DFT results

tantalum diboride (TaB₂) in P6/mmm, additional atom of cadmium, having replaced one B by kick-out, that B pushed off its site
functional: r2SCAN
local magnetic moment on Cd: 0 Bohr magnetons
relaxation volume: 28.8 Å³
closest Cd-B contact: 2.06 Å
closest Cd-Ta contact: 2.62 Å